We ran TASK on an In vacancy near the interface of Al2O3 on In-terminated InP(001) (9.4 Å into the InP from interface 2, the lower cation-terminated (001) face of InP against Al2O3, at a site bonded to 4 P) (remark: one site in one model; a metastable level in HSE06; the defect moves or rebonds away from this site; the same calculation in HSE06 missed its lab check) and found that its (+1/0) charge transition level above the VBM of InP is 1.07 eV, its (0/-1) charge transition level above the VBM of InP is 1.23 eV and its (-1/-2) charge transition level above the VBM of InP is 0.53 eV.